formula; symmetry; system; functional; remark; result
Sc₃NiAl₅; P31m; neutral Arᵢ defect, 27 atoms/cell; r²SCAN; -; largest displacement magnitude among host-lattice atoms 0.969 Å
ScHfP2; I41/amd; (110) surface, 7.4 Å film; r2SCAN+SOC; -; surface energy γ 1.7 J m⁻²
AuCu₅Sn₆(112̄0) surface; R3̄; d_slab = 10.8 Å; vdW-DF-cx; doubtful: it includes the strain energy of another functional's geometry; surface energy γ 1.2 J m⁻²
W2RuNi; I4/mmm; (100) surface, 7.6 Å film; r2SCAN+rVV10; -; average DOS within approximately ±0.2 eV of the Fermi level 0.770 states/eV per atom
BaLaZn₄; P6/mmm; -; WC; -; average DOS within approximately ±0.4 eV of the Fermi level 0.770 states/eV per atom
PbSnSe₂(001) surface; Cmmm; d_slab = 15.1 Å; r²SCAN; -; ionization energy 4.1 eV
MgSc2Co; P4/mmm; -; r²SCAN; -; "lattice parameter a 3.193 Å; cell length c 7.760 Å"
Ca2Cu3ZnGe4; P-4m2; neutral B interstitial, 30-atom cell; PBEsol; -; average DOS within approximately ±0.4 eV of the Fermi level 0.331 states/eV per atom
Cs₂PtF₆; P3̄m1; -; mBJ; doubtful; calculated largest eigenvalue gap in the neighborhood of the Fermi level 4.303 eV
YInSeS2; Cm; -; rev-vdW-DF2; -; ΔH_mix relative to YInSe₃ (P3m1) and YInS₃ (P3m1) 31.89 meV/atom
Ba₂PdPH(010) surface; P2₁/m; d_slab = 8.8 Å; PBEsol; -; calculated smallest direct gap 1.010 eV
RhPtGe₂(010) surface; Pmn2₁; d_slab = 16.6 Å; HSE03; -; calculated bandgap 0.0 eV
Nb₂B₃(001) surface; Cmcm; d_slab = 4.7 Å; PBEsol; -; electron work function 4.5 eV
Ca₂Rh₃P; R3̄m; -; PBEsol; -; average DOS within approximately ±0.4 eV of the Fermi level 0.507 states/eV per atom
Ca₂VMnO₇; Cm; neutral Va_O defect (site 2 of 5), 33 atoms/cell; HSE06; -; "average outward movement of the atoms coordinating the defect site 0.694 Å; largest displacement magnitude among host-lattice atoms 0.856 Å"
RhIn₆; P4/mmm; Zn_In defect (site 1 of 3), 2.78% Zn doping; PBEsol; -; average DOS within approximately ±0.4 eV of the Fermi level 0.425 states/eV per atom
Ta₂Mo; P3̄m1; W_Ta defect (next to 6 Mo and 2 Ta), 1 out of 24; PBEsol; -; average DOS within approximately ±0.4 eV of the Fermi level 0.921 states/eV per atom
HfVS2Se2; Cm; sheet, 2 layers; optPBE-vdW; -; calculated bandgap 0.0 eV
VMoMn₂Co₁₂; Imm2; -; r²SCAN; doubtful: the cells may be in different spin or electronic states, so their differences needn't come from the stated change; "volumetric mass density 8.803 g/cc; mean NN distance 2.472 Å"
NaO(110) surface; Cmce; d_slab = 10.7 Å; PBEsol+D3; doubtful: it includes the strain energy of another functional's geometry; surface energy γ 0.9 J m⁻²
ordered W₀.₅Mo₀.₅Si₀.₅Ge₁.₅; Cm; neutral Va_W defect, 36-atom supercell, referenced to the pure elements; PET-OMat-S (machine-learned potential); -; E_f 2.0 eV
Sr2Pd2Ag; P4/mbm; (100) surface, 18.5 Å film; WC; doubtful: it includes the strain energy of another functional's geometry; surface energy γ 1.0 J m⁻²
TiMnIrGe(110) surface; F4̄3m; d_slab = 4.2 Å; r²SCAN; doubtful; total magnetic moment per atom 0.6 μ_B/atom
A15 Nb₃Sn; -; Cu_Nb defect, 1 out of 24; r²SCAN; -; substitution energy E_sub 0.7 eV
YAgSnTe₃(010) surface; P2₁/m; d_slab = 8.5 Å; HSE06; -; ionization energy 5.5 eV
MnNiSn(110) surface; F4̄3m; d_slab = 8.2 Å; r²SCAN; -; "average DOS within approximately ±0.2 eV of the Fermi level 0.439 states/eV per atom; largest atomic spin magnetic moment 4.118 μ_B"
Y₅ScCu₄(110) surface; P4/mmm; d_slab = 9.7 Å; r²SCAN; -; average DOS within approximately ±0.2 eV of the Fermi level 1.040 states/eV per atom
Ca₂PdIn; P4/mmm; Hg_In defect, 1 out of 8; PBEsol; -; substitution energy E_sub -0.3 eV
KScSe₂(112̄0) surface; R3̄m; d_slab = 3.9 Å; HSE06; -; E_vac − E_CBM 2.3 eV
YAu₂Al₃; P6/mmm; neutral Va_Al defect, 54-atom supercell, referenced to the pure elements; MACE-MPA-0 (machine-learned potential); -; E_f 0.3 eV
Y₂Rh₂In(010) surface; Immm; d_slab = 5.8 Å; WC; -; electron work function 3.4 eV
CaPdIn; P31m; Li_Pd defect (next to 3 Ca and 6 In), 1 out of 9; LDA; doubtful: it includes the strain energy of another functional's geometry; substitution energy E_sub 1.2 eV